Calculated properties

Within r²SCAN, N at the O position in hexagonal La2O3 (charge -1, at a 4-fold site of O, C3v symmetry, local vibrational mode: the only one, 2-fold degenerate) (remark: may lie within the host's longitudinal optical band) is found to have a share of the mode's kinetic energy (on the defect's N) of 0.57.
The N–N complex (N_S–N_S) in molybdenite (MoS2) (No. 194) (2H polytype, at the measured lattice, charge 0, D3h symmetry, local vibrational mode: the 2nd highest of 4, 2-fold degenerate) was studied in r²SCAN (remark: the structure may be metastable in r2SCAN), where its share of the mode's kinetic energy (on one of the defect's two N) equals 0.43, its share of the mode's kinetic energy (on the other of the defect's two N) equals 0.43, its share of the mode's kinetic energy (on a Mo 2.03 Å from the defect's N, the highest in share of 3 such) equals 0.05, its share of the mode's kinetic energy (on a Mo 2.03 Å from the defect's N, the 2nd highest in share of 3 such) equals 0.05 and its share of the mode's kinetic energy (on a Mo 2.03 Å from the defect's N, the 3rd highest in share of 3 such) equals 0.05.
Within r²SCAN, N on As's site next to S on As's site in zinc-blende GaAs (F-43m) (charge +1, Cs symmetry, local vibrational mode: the highest of 3) (remark: the cell may be too small) is found to have a share of the mode's kinetic energy (on the defect's N) of 0.94, a share of the mode's kinetic energy (on a Ga 2.04 Å from the defect's N) of 0.04 and an angle of the motion from a ⟨111⟩ direction (for the defect's N) of 18 degrees.
The Fe–Be complex (Fe_Ga–Be_i) in hexagonal GaN (charge +1, Cs symmetry, local vibrational mode: the highest of 7) was studied in r²SCAN, where its share of the mode's kinetic energy (on the defect's Be) equals 0.69, its share of the mode's kinetic energy (on an N 1.64 Å from the defect's Be, the higher in share of 2 such) equals 0.14, its share of the mode's kinetic energy (on an N 1.64 Å from the defect's Be, the lower in share of 2 such) equals 0.13 and its angle of the motion from the c axis (for the defect's Be) equals 90 degrees.